Within DFT (PBEsol), the (010) surface of BrF<sub>2</sub>K<sub>3</sub> (Immm) (13.1 Å film) is found to have an E<sub>surf</sub> of 0.20 J/m^2.
Within HSE06 hybrid DFT, the (010) surface of W2Ga2Al7 (C2/m) (12.2 Å film) (remark: doubtful: it includes the strain energy of another functional's geometry) is found to have an E<sub>surf</sub> of 1.46 J/m^2.
The (110) surface of Hf<sub>2</sub>MgZr (P4mm) (8.8 Å film) was studied in PET-OMAD-S (machine-learned potential), where its E<sub>surf</sub> equals 1.47 J/m^2.
The (100) surface of InRh<sub>2</sub>Sn (I4/mmm) (6.5 Å film) was studied in rev-vdW-DF2 (remark: doubtful: it includes the strain energy of another functional's geometry), where its E<sub>surf</sub> equals 1.16 J/m^2.